Calculations on the (11-20) surface of KMgAs in P63mc (8.9 Å film) with PET-OMat-S (machine-learned potential) yield a γ_surf of 0.28 J/m^2.

Calculations on a neutral V_Ta center in ordered Ta0.5Nb0.5C in P4/mmm, No. 123 (32 atoms per supercell, pure elements as reference) with RPBE (remark: doubtful: it includes the strain energy of another functional's geometry) yield an energy of formation of 4.10 eV.

With r2SCAN+D3(BJ), we obtain for a sheet of β-GaSe in P63/mmc (1 layer) an energy of cleavage of 0.25 J/m^2.

With PET-OMat-S (machine-learned potential), we obtain for an Y_Zr center in t-ZrO2 (sublattice concentration 1/8) a substitution energy of 2.10 eV.

With r²SCAN, we obtain for the (100) surface of MoGeSi in Pmn21 (6.8 Å film) (remark: doubtful: it includes the strain energy of another functional's geometry) a γ_surf of 2.10 J/m^2.

Calculations on Pt4SeS7 in P3m1 with r2SCAN+D3(BJ) yield a formation enthalpy of -0.50 eV per atom.

Calculations on the (11-20) surface of Al3P2As in P3m1 (9.9 Å film) with RPBE+D3 yield a calculated band gap Eg of 0.98 eV.

With r²SCAN, we obtain for PdNiGe2 in Pmn21 a cell volume per atom of 14.8 Å³/atom.

Calculations on CoNi3B2(110) surface in Fmm2, No. 42 (d_slab = 5.4 Å) with GGA-PBEsol yield a work function φ of 4.94 eV.

With r2SCAN+D3(BJ), we obtain for a (11-20)-cut slab of Ag (t ≈ 7 Å, outermost Ag atoms replaced with Au) a calculated band gap Eg of 0.00 eV.

Calculations on a 2D sheet of 3R-MoS2 (thickness of 4 layers) with non-SCC DFTB+LJ (tight binding) yield a calculated band gap Eg of 1.86 eV.

Calculations on SbGaSe2Te in C2/m with PBE+D3(BJ) yield a formation enthalpy of -0.24 eV per atom.

Calculations on Al2Cu(001) surface in C2/m, No. 12 (d_slab = 18.0 Å) with r2SCAN+rVV10 (remark: doubtful: it includes the strain energy of another functional's geometry) yield a γ_surf of 0.99 J/m^2.

With r2SCAN+rVV10, we obtain for ReWS2Se2 in Pm, No. 6 a N(E) within ~0.4 eV of EF of 0.368 states/eV per atom.

With WC, we obtain for a neutral Mo_As center (next to 2 Hf and 4 Mo) in HfMoAs2 in Imm2, No. 44 (36-atom supercell) a N(E) within ~0.4 eV of EF of 0.342 states/eV per atom.

As measured, bulk NbC (NaCl type, Fm-3m) has a band gap of 0 eV (a metal, no gap). Calculations on NbC(10-10) surface in P6_3/mmc, No. 194 (d_slab = 8.0 Å) with GGA-PBE yield a calculated band gap Eg of 0.00 eV.